When AgHgRbSe₂ (C2/m) is calculated with DFT (r2SCAN), the theoretical widest band gap in the vicinity of the Fermi level is 0.339 eV and the theoretical HOMO-LUMO energy gap ΔE_HL is 0.339 eV. When 15R-SZn is calculated with DD-RSH-CAM, the theoretical widest band gap in the vicinity of the Fermi level is 4.169 eV and the theoretical HOMO-LUMO energy gap ΔE_HL is 4.169 eV. Experiment gives SZn (sphalerite, F-43m) a band gap of 3.7 eV (0 K). We ran MGGAC on Co₅Sb₅V₄ (I-4) and found that its theoretical widest band gap in the vicinity of the Fermi level is 0.977 eV and its theoretical HOMO-LUMO energy gap ΔE_HL is 0.977 eV. We ran DFT (r2SCAN) on a neutral indium vacancy defect (Vac_In) (site 2 of 2) in Al₃In₂N₈Sc₃ (P2/m) (32-atom cell) and found that its theoretical widest band gap in the vicinity of the Fermi level is 1.971 eV and its theoretical HOMO-LUMO energy gap ΔE_HL is 0.000 eV.